Calculated properties

CuAlSiSe4 (I-4) | PET-OMat-S (machine-learned potential) | incompressibility 41 GPa
ScTa5 (P-62m) | r²SCAN | D(E) averaged from about 0.2 eV below to about 0.2 eV above E_F 1.085 states/eV per atom | direction-averaged ω_p 3.263 eV | in-plane Drude plasma frequency 2.540 eV | intraband plasma energy for polarisation parallel to the c axis 4.362 eV | product of resistivity and electron mean free path, averaged over directions 14.69 10⁻¹⁶ Ω m² | in-plane ρλ product 22.36 10⁻¹⁶ Ω m²
Pb4SnTe5 (I4/mmm) | MACE-MPA-0 (machine-learned potential) | incompressibility 38 GPa
chalcopyrite zinc tin nitride (I-42d), at 2.5 GPa | SevenNet-l3i5+D3(BJ) (machine-learned potential) | lowest q = 0 optical phonon frequency ν_opt (minus sign if imaginary) 134.3 cm^-1
MgCu2SnTe4 (I-42m) | GGA-PBEsol | volume per atom 29.4 A^3/atom
Cs2ThAu2Se4 (C2/m) | r²SCAN | calculated smallest direct gap 1.694 eV
Nb4Ir4Ga2BiSb (I-4) | r²SCAN+rVV10 | heat of formation -0.56 eV atom⁻¹
BaLaCoO4 (I4mm) | GGA-PBEsol (remark: without LO-TO splitting) | highest Γ-point phonon frequency 602 cm^-1
Al2B4N5As (R3) | r²SCAN | elastic stiffness coefficient c13 80.90 GPa | elastic stiffness coefficient c33 334.7 GPa | elastic stiffness coefficient c44 84.72 GPa | Poisson's ratio ν_H in the Hill approximation 0.243 | speed of sound (longitudinal, polycrystalline) 10.19 km/s | transverse elastic wave velocity in the polycrystal 5.938 km/s
RbLiH2Cl4 (I422) | GGA-PBEsol (remark: without LO-TO splitting) | highest Γ-point phonon frequency 999 cm^-1
Au2Cd (Immm) | r²SCAN (remark: without LO-TO splitting) | highest Γ-point phonon frequency 125 cm^-1
CuAlSe2 (copper aluminium diselenide) (R3m) | r²SCAN+D3(BJ) | lowest q = 0 optical phonon frequency ν_opt (minus sign if imaginary) 50.16 cm^-1 | direction-averaged lattice contribution to the thermal conductivity at room temperature 4.168 W/(m K) | orientation-averaged phonon thermal conductivity at room temperature for isotopically pure material 4.209 W/(m K)
LaCuAl3 (I4mm) | r²SCAN+SOC | volume per atom 19.6 A^3/atom
SiSn (R3m) | HSE | calculated smallest direct gap 1.016 eV
MgYSn2 (P4/mmm) | SCAN | heat of formation -0.58 eV atom⁻¹
In4Ga3AlSb8 (P-4m2) | r²SCAN (remark: doubtful: the gap is so narrow that the bands may be inverted) | harmonic mean of the directional hole effective masses 0.045 m_e
ordered Ba0.5Sr0.5MoO4 (Pm) | GGA-PBEsol | lowest q = 0 optical phonon frequency ν_opt (minus sign if imaginary) 42.95 cm^-1
Sr4AgAs (P2/m), on the lattice of Ba4AgAs | r²SCAN+D3(BJ) | lowest q = 0 optical phonon frequency ν_opt (minus sign if imaginary) 40.05 cm^-1
Zn2Al2S2Se3 (P-3m1) | rVV10 | heat of formation -0.79 eV atom⁻¹
Ru2Ga3 (I4/mmm), +0.75% uniaxial strain along [100] | GGA-PBEsol | lowest q = 0 optical phonon frequency ν_opt (minus sign if imaginary) 109.3 cm^-1
Ti2Sn (Cmmm) | r²SCAN+rVV10 | D(E) averaged from about 0.2 eV below to about 0.2 eV above E_F 0.980 states/eV per atom
ordered Cd0.75Hg0.25S0.5Se0.5 (P3m1) | PET-OMat-S (machine-learned potential) | heat of formation -0.52 eV atom⁻¹
ZnHg3Se2Te2 (Cmm2), on the lattice of CdHg3Se2Te2 | HSE | calculated smallest direct gap 0.237 eV
HfTaPt10 (C2/m), -2% biaxial strain in the (001) plane | CHGNet 0.3.0 (machine-learned potential) (remark: without LO-TO splitting) | highest Γ-point phonon frequency 153 cm^-1